Ne–Cr pair (neutral atoms, isolated), CM-frame energies, classical scattering off the repulsive wall of the lowest electronic state found | scalar-relativistic CCSD(T) (remark: not checked against measurements) | momentum-transfer cross section at 100 eV 2.59 Å² | momentum-transfer cross section at 300 eV 1.37 Å² | momentum-transfer cross section at 1000 eV 0.654 Å² | momentum-transfer cross section at 3000 eV 0.290 Å²
cubic Y$_{2}$O$_{3}$ [#206], defect pair of a H interstitial and a N-for-O substitution, charge 0, atom: N with 1 H at 1.03 Å, 4 Y at 2.31 to 2.39 Å and 1 O at 2.96 Å, part of the defect | PBEsol ΔSCF on r²SCAN geometries (remark: such values missed their lab check) | N 1s core-level binding energy shift relative to substitutional N on the O site in charge state -1 1.92 eV
substrate-free HfO$_{2}$ film with a thickness of 5 cation layers, cut parallel to the (111) plane of the polar Pca21 crystal, polar c axis, +1.5% in-plane biaxial strain, 1 OH⁻ on the P+ face and 1 H⁺ on the P− face per 46 Å² | r²SCAN+rVV10 (remark: not checked against measurements) | mean metal–ligand bond distance ⟨d⟩ in metal layer 1 numbered from the positive polar face 2.129 Å | mean metal–ligand bond distance ⟨d⟩ in metal layer 2 numbered from the positive polar face 2.137 Å | mean metal–ligand bond distance ⟨d⟩ in metal layer 3 numbered from the positive polar face 2.140 Å | mean metal–ligand bond distance ⟨d⟩ in metal layer 4 numbered from the positive polar face 2.139 Å | mean metal–ligand bond distance ⟨d⟩ in metal layer 5 numbered from the positive polar face 2.117 Å
β-Ga$_{2}$O$_{3}$, defect pair of an O vacancy and a F-for-O substitution, most favourable atomic arrangement for each defect charge | DFT (r2SCAN) (remark: the pair may not be bound; its two charges lie on unlike sites or axes; not checked against measurements) | charge-state transition level (3+/1+) referenced to the VBM 1.33 eV | dε(+3/+1)/dP, referenced to the VBM -19 meV/GPa | shift per unit pressure of the (+3/+1) trap depth measured from the conduction band edge, E$_{C}$ − E$_{T}$ 64 meV/GPa
low-density amorphous InGaZnO$_{4}$ (5.53 g/cm³), Zn atom (bonded to 4 O; 3.16 Å from the defect) at interstitial H (charge -1; as a hydroxyl; nearest metals Zn at 2.5 Å, Zn at 2.5 Å, Zn at 2.7 Å, Zn at 3.2 Å and Zn at 3.6 Å) | DFT (r2SCAN) (remark: such values missed their lab check; a learned potential made the glass; it may ionize in a larger cell; metals trap two of the electrons, and in HSE06 such forms are almost never as stable as charge +1; includes a lasting rearrangement of the glass) | nuclear quadrupole coupling constant C_Q of ⁶⁷Zn -29.1 MHz | quadrupole asymmetry parameter η 0.43
Sr-doped tetragonal (P42/nmc) ZrO$_{2}$ with Sr on 6.25% of cation sites and compensating vacancies on 3.12% of O sites, lattice-matched to the polar phase's (111) plane under -2% biaxial strain, own minimum-energy orientation, cation disorder from a single Zr$_{30}$Sr$_{2}$O$_{62}$ SQS | r²SCAN+rVV10 (remark: the tetragonal cell is distorted, and is tetragonal only on average) | mean Z* of Sr 2.56 e | mean Z* of Zr 5.38 e | mean Z* of O -2.69 e
cubic InP [#216], defect pair of an In vacancy and a P-on-In antisite defect, most favourable atomic arrangement for each defect charge | DFT (r2SCAN) | V$_{rel}$ (q = -1, E$_{F}$ = VBM) -38.0 Å³ | relaxation volume in charge state -1 with the Fermi level at the conduction band minimum -51.7 Å³ | minimum dE_f/dε over defect orientations for biaxial tensile strain in the (001) plane, q = -1, E$_{F}$ at the VBM 109 meV/% | max. slope of formation energy vs. (001) biaxial tensile strain across orientational variants of the defect, q = -1, E$_{F}$ = VBM 166 meV/% | rate of change of the formation energy with uniaxial-stress tensile strain along [110], q = -1, Fermi energy at the valence band edge, lowest value over orientations 36 meV/% | maximum strain derivative of the defect formation energy over orientations, uniaxial tension along [110], charge state -1, Fermi level at the VBM 84 meV/%
SiFI₂* → SiI₂* + F* on the Si-terminated TaSi₂(101̄2) surface | RPBE//rev-vdW-DF2 | energy barrier for the surface reaction from the adsorbed initial state 0.57 eV